First-principles data

HSE06 predicts that CaLaMg4As4 (C2/m) (remark: doubtful: it includes the strain energy of another functional's geometry) has an E_mix (ref. CaMg2As2 and LaMg2As2, both P-3m1) of 18.31 meV per atom.